DFT results

r²SCAN on r²SCAN+rVV10 geometries gives 2H-phase MoSe2 (P63/mmc) with 2% Ta-for-Mo substitution (dopant concentration 3.2×10²⁰ cm⁻³) (bulk layered material, ordered neutral dopants, lattice constants fixed at pristine r2SCAN+rVV10 values, SOC neglected) (remark: not checked against measurements) a dopant scattering potential for holes (rms matrix element times cell volume, between states 0.44 Å⁻¹ apart and 0.25 eV from the band edge) of 120 eV Å³. TASK on r²SCAN geometries gives Si (Fd-3m) doped with 0.463 at.% substitutional B (2.3×10²⁰ cm⁻³) (periodic charge-neutral doping, pristine r2SCAN lattice constants, SOC not included) (remark: not checked against measurements) a dopant scattering potential for holes (rms matrix element times cell volume, between states 0.39 Å⁻¹ apart and 0.12 eV from the band edge) of 49 eV Å³. r²SCAN gives magnesium-doped InP (F-43m) with a dopant concentration of 6.1×10²⁰ atoms/cm³ (3.12% of the indium replaced) (periodic doping, neutral charge state, lattice vectors held at pristine r2SCAN+rVV10 values, SOC off) (remark: not checked against measurements) a dopant scattering potential for holes (rms matrix element times cell volume, between states 0.53 Å⁻¹ apart and 0.23 eV from the band edge) of 19 eV Å³. LAK on r²SCAN geometries predicts that indium-doped 3C-SiC (F-43m) with [In_C] = 7.6×10²⁰ cm⁻³ (1.56% of that sublattice) (periodic charge-neutral doping, pristine r2SCAN lattice constants, SOC not included) (remark: not checked against measurements) has a dopant scattering potential for holes (rms matrix element times cell volume, between states 0.62 Å⁻¹ apart and 0.14 eV from the band edge) of 24 eV Å³.